DFT results

PBE run on yttrium scandium aluminum nitride YSc2AlN4 in P4/mmm, tetragonal finished: wavenumber of the lowest-lying optical phonon at the Brillouin zone centre (negative if imaginary) = -212.8 cm⁻¹
LDA run on GeSb2S4, sheet finished: wavenumber of the lowest-lying optical phonon at the Brillouin zone centre (negative if imaginary) = 47.49 cm⁻¹
MACE-MPA-0 (machine-learned potential) run on molybdenum nickel silicide MoNiSi4 in R-3m, rhombohedral (remark: doubtful: it relaxed to a cell whose proportions differ from the given one's by over 8%) finished: wavenumber of the lowest-lying optical phonon at the Brillouin zone centre (negative if imaginary) = 70.84 cm⁻¹
PBEsol run on Nb3Zn intermetallic in Pmm2, orthorhombic finished: wavenumber of the lowest-lying optical phonon at the Brillouin zone centre (negative if imaginary) = -116.6 cm⁻¹
PBE run on tantalum oxide Ta2O5 in Cmmm, orthorhombic finished: wavenumber of the lowest-lying optical phonon at the Brillouin zone centre (negative if imaginary) = -38.95 cm⁻¹
SevenNet-l3i5+D3(BJ) (machine-learned potential) run on parascandolaite (KMgF3), +1% biaxial strain parallel to (110) finished: wavenumber of the lowest-lying optical phonon at the Brillouin zone centre (negative if imaginary) = 139.3 cm⁻¹
PET-OMAD-S+D3(BJ) (machine-learned potential) run on beta-CuCl, +1.6% uniaxial strain parallel to [1-100] finished: wavenumber of the lowest-lying optical phonon at the Brillouin zone centre (negative if imaginary) = 21.38 cm⁻¹
GFN1-xTB (tight binding) run on WZ GaAs finished: wavenumber of the lowest-lying optical phonon at the Brillouin zone centre (negative if imaginary) = 47.02 cm⁻¹
CHGNet 0.3.0 (machine-learned potential) run on gallium aluminum phosphide Ga2AlP3 in P3m1, trigonal finished: wavenumber of the lowest-lying optical phonon at the Brillouin zone centre (negative if imaginary) = 55.77 cm⁻¹
PBEsol run on BiSbSe3, 2D sheet, +2.4% in-plane biaxial strain finished: wavenumber of the lowest-lying optical phonon at the Brillouin zone centre (negative if imaginary) = 45.50 cm⁻¹
rigid-ion Morse (force field) run on rutile GeO2, +2% [001] uniaxial strain, lateral dimensions fixed finished: wavenumber of the lowest-lying optical phonon at the Brillouin zone centre (negative if imaginary) = 200.4 cm⁻¹
PET-OMat-S (machine-learned potential) run on lanthanum gallium arsenide LaGaAs in I-4m2, tetragonal finished: wavenumber of the lowest-lying optical phonon at the Brillouin zone centre (negative if imaginary) = -39.95 cm⁻¹
SevenNet-0 (machine-learned potential) run on lead manganese selenide PbMnSe2 in I4_1/amd, tetragonal finished: wavenumber of the lowest-lying optical phonon at the Brillouin zone centre (negative if imaginary) = 36.83 cm⁻¹
SevenNet-l3i5 (machine-learned potential) run on ordered ZnS0.5Se0.5 in P6_3mc, hexagonal finished: wavenumber of the lowest-lying optical phonon at the Brillouin zone centre (negative if imaginary) = 41.65 cm⁻¹
PET-OMat-S (machine-learned potential) run on ordered NiGe0.25Si0.75 in R3, rhombohedral finished: wavenumber of the lowest-lying optical phonon at the Brillouin zone centre (negative if imaginary) = 105.5 cm⁻¹
PBE run on InBi intermetallic in P4/nmm, tetragonal, +1.2% uniaxial strain parallel to [001] finished: wavenumber of the lowest-lying optical phonon at the Brillouin zone centre (negative if imaginary) = 41.60 cm⁻¹
rVV10 run on Bi2Ga2As3Br3, 2D sheet, using the Bi2In2As3Br3 cell parameters finished: wavenumber of the lowest-lying optical phonon at the Brillouin zone centre (negative if imaginary) = 17.50 cm⁻¹
PET-MAD-S 1.6+D3(BJ) (machine-learned potential) run on ordered Ga0.8Al0.2P in I-4, tetragonal finished: wavenumber of the lowest-lying optical phonon at the Brillouin zone centre (negative if imaginary) = 114.0 cm⁻¹
r2SCAN run on HfCrFe2 intermetallic in P4/mmm, tetragonal finished: wavenumber of the lowest-lying optical phonon at the Brillouin zone centre (negative if imaginary) = 109.1 cm⁻¹
MACE-MPA-0 (machine-learned potential) run on LiAg2Al intermetallic in P4/mmm, tetragonal finished: wavenumber of the lowest-lying optical phonon at the Brillouin zone centre (negative if imaginary) = 78.47 cm⁻¹
Stillinger-Weber (force field) run on HgZnSSe in P3m1, trigonal finished: wavenumber of the lowest-lying optical phonon at the Brillouin zone centre (negative if imaginary) = 74.97 cm⁻¹
PET-OMAD-S+D3(BJ) (machine-learned potential) run on HgZnSeTe in R3m, rhombohedral, -1% uniaxial strain parallel to [11-20] finished: wavenumber of the lowest-lying optical phonon at the Brillouin zone centre (negative if imaginary) = 24.27 cm⁻¹
CHGNet 0.3.0 (machine-learned potential) run on SiGe in P21/m, -1.2% biaxial strain in the (001) plane finished: wavenumber of the lowest-lying optical phonon at the Brillouin zone centre (negative if imaginary) = 27.11 cm⁻¹
Stillinger-Weber (force field) run on R8 Si in R-3 finished: wavenumber of the lowest-lying optical phonon at the Brillouin zone centre (negative if imaginary) = 122.1 cm⁻¹